Calculations on neutral Mo_Pt in Mo6PtNi in P4/mmm (cell size N_atoms = 32) with DFT-r2SCAN yield a density of states within about 0.4 eV of the Fermi energy of 0.884 states/eV per atom.

With HSE03, we obtain for Ti5Ge3 in P63/mcm a density of states within about 0.4 eV of the Fermi energy of 0.491 states/eV per atom.

Calculations on Ga_Pt (site 1 of 2) in Co13Pt3 in P-6m2 (substitution level 1/9) with DFT-r2SCAN yield a density of states within about 0.4 eV of the Fermi energy of 0.806 states/eV per atom, a spin polarisation of the electronic states near the Fermi level of -67.46 %, a total spin moment per cell of 75.37 μB and a max. atomic spin moment m_s of 2.049 μB.

With DFT-PBEsol, we obtain for SrAu3Ge in C2/m a density of states within about 0.4 eV of the Fermi energy of 0.381 states/eV per atom.

Calculations on Sb_Se (site 1 of 9) in Hf5Se9Te in P3m1 (substitution level 1/27) with optB88-vdW yield a density of states within about 0.4 eV of the Fermi energy of 0.205 states/eV per atom.

Calculations on In4Al2P3Sb3 in R3 with DFT (LDA) yield a density of states within about 0.4 eV of the Fermi energy of 0.111 states/eV per atom.

With HISS, we obtain for Y2CoIn8 in Cmmm a density of states within about 0.4 eV of the Fermi energy of 0.311 states/eV per atom.

Calculations on Sc_Ti in Ti3Sn in Pm-3m (dopant: Sc, 16.7%) with WC yield a density of states within about 0.4 eV of the Fermi energy of 1.507 states/eV per atom.

With DFT-r2SCAN, we obtain for Sb_Se in CuGePSe in R3m (substitution level 1/13) a density of states within about 0.4 eV of the Fermi energy of 0.210 states/eV per atom.

Calculations on Cd_Al (12-fold site) in CaRhAl5 in P4/mmm (substitution level 1/20) with r2SCAN+SOC yield a density of states within about 0.4 eV of the Fermi energy of 0.343 states/eV per atom.

With vdW-DF3-opt1, we obtain for As_Ge (site 3 of 3) in ZrCo6Ge6 in Immm (substitution level 1/12) a density of states within about 0.4 eV of the Fermi energy of 0.689 states/eV per atom.

Calculations on Ti2MoAl in P4/mmm with DFT-HSE06 yield a density of states within about 0.4 eV of the Fermi energy of 0.487 states/eV per atom.

Calculations on neutral V_Sn (11-fold site) in Mg2Pd3Sn2 in R3m (cell size N_atoms = 28) with DFT-PBEsol yield a density of states within about 0.4 eV of the Fermi energy of 0.332 states/eV per atom.

Calculations on ScTi3Co2Ni6 in Cm with SOGGA yield a density of states within about 0.4 eV of the Fermi energy of 1.157 states/eV per atom.

Calculations on a neutral Li vacancy (site 3 of 6) in Li14MnCuO9 in P3 (25-atom cell) with DFT-r2SCAN yield a density of states within about 0.4 eV of the Fermi energy of 0.130 states/eV per atom, a spin polarisation of the electronic states near the Fermi level of 73.45 %, a total spin moment per cell of 3 μB and a max. atomic spin moment m_s of 2.807 μB.

Calculations on Co substituting for Ni in NiSeS in P213 (1 in 8) with DFT-PBEsol (remark: doubtful: the average over energy may be far from the value at the Fermi level itself, and can even change the other way) yield a density of states within about 0.4 eV of the Fermi energy of 0.642 states/eV per atom.

With SCAN+rVV10, we obtain for Sb_As (5-fold site) in HfZrGe2As2 in P4mm (substitution level 1/8) a density of states within about 0.4 eV of the Fermi energy of 0.316 states/eV per atom.

Calculations on neutral Rh_Pd in RhPd2In4 in I4/mmm (cell size N_atoms = 28) with DFT-PBEsol yield a density of states within about 0.4 eV of the Fermi energy of 0.481 states/eV per atom.

With DFT-PBEsol, we obtain for Ni_Si in fluorite-type cobalt disilicide (substitution level 1/32) a density of states within about 0.4 eV of the Fermi energy of 0.411 states/eV per atom.

Calculations on TiWCo6Al4 in Pmmm with DFT-PBEsol yield a density of states within about 0.4 eV of the Fermi energy of 0.681 states/eV per atom, a spin polarisation of the electronic states near the Fermi level of 7.11 % and a max. atomic spin moment m_s of 0.844 μB.

With DFT (LDA), we obtain for I substituting for S in Hf2S in P63/mmc (1 in 8) a density of states within about 0.4 eV of the Fermi energy of 0.539 states/eV per atom.

With HISS, we obtain for neutral V_Au in Mg4Au2Zn in R-3m (cell size N_atoms = 28) a density of states within about 0.4 eV of the Fermi energy of 0.275 states/eV per atom.

With HISS, we obtain for neutral V_Co (site 2 of 3) in Ru2RhCo3Al6 in Pm (cell size N_atoms = 36) a density of states within about 0.4 eV of the Fermi energy of 0.171 states/eV per atom.

With DFT-PBEsol, we obtain for HfZrAg in I4mm a density of states within about 0.4 eV of the Fermi energy of 0.616 states/eV per atom.

With DFT-PBEsol, we obtain for PdAgF4 in P21/c (remark: doubtful: a missing or small moment may come from starting with too little spin, or none) a density of states within about 0.4 eV of the Fermi energy of 0.419 states/eV per atom.

Calculations on neutral Sc_Y (site 2 of 2) in La2Y3ScTe6 in P-1 (cell size N_atoms = 36) with DFT (LDA) yield a density of states within about 0.4 eV of the Fermi energy of 0.689 states/eV per atom.

Calculations on Hf3Ge in P1 with rev-vdW-DF2 yield a density of states within about 0.4 eV of the Fermi energy of 0.868 states/eV per atom.

Calculations on a neutral O interstitial in ZrNb5N6 in R32 (48-atom cell) with mBEEF yield a density of states within about 0.4 eV of the Fermi energy of 0.283 states/eV per atom.

With PBEsol+SOC, we obtain for Cr_Y in yttrium hexaboride in Pm-3m (substitution level 1/4) a density of states within about 0.4 eV of the Fermi energy of 0.147 states/eV per atom, a total spin moment per cell of 3.976 μB, a max. atomic spin moment m_s of 3.631 μB and a magnitude of the largest atomic orbital magnetic moment of 0.016 μB.

Calculations on neutral O_i in Ca2Zn2In in P4/mbm (cell size N_atoms = 30) with SG4 yield a density of states within about 0.4 eV of the Fermi energy of 0.546 states/eV per atom.

With DFT-r2SCAN, we obtain for S_C in VMoC in Pca21 (substitution level 1/8) a density of states within about 0.4 eV of the Fermi energy of 0.595 states/eV per atom.

Calculations on W2TiMoTe8 in P-6m2 with r2SCAN-L yield a density of states within about 0.4 eV of the Fermi energy of 0.255 states/eV per atom.